DFT-PBEsol gives TaMo3C2N2 in P-6m2 a single-crystal elastic constant C33 of 859.0 GPa, a single-crystal elastic constant C44 of 282.0 GPa, a ν (Hill average) of 0.205, a longitudinal wave velocity of the polycrystalline aggregate of 8.292 km/s, a transverse acoustic velocity v_T in polycrystalline form of 5.051 km/s and a Debye temperature derived from elastic moduli of 765.2 K.
rVV10 gives ordered ZnTe₀.₂₅Se₀.₇₅ in R3̄m a single-crystal elastic constant C33 of 29.22 GPa, a single-crystal elastic constant C44 of 7.87 GPa, an ω_max(Γ) of the simulation cell of 202.2 cm-1, an E_mix (ref. ZnTe and ZnSe, both R3̄m) of 6.070 meV/atom and a ν (Hill average) of 0.271.
DFT-r2SCAN gives NaLiPbGeCl₆ in R3 a single-crystal elastic constant C33 of 13.92 GPa, a single-crystal elastic constant C44 of 6.07 GPa, an ω_max(Γ) of the simulation cell of 285.2 cm-1, a ν (Hill average) of 0.303, a longitudinal wave velocity of the polycrystalline aggregate of 2.438 km/s and a transverse acoustic velocity v_T in polycrystalline form of 1.297 km/s.
DFT-PBEsol gives FrZnBi in P6̄m2 a single-crystal elastic constant C33 of 33.20 GPa, a single-crystal elastic constant C44 of 9.19 GPa, a ν (Hill average) of 0.258, a longitudinal wave velocity of the polycrystalline aggregate of 2.370 km/s, a transverse acoustic velocity v_T in polycrystalline form of 1.354 km/s and a Debye temperature derived from elastic moduli of 132.2 K.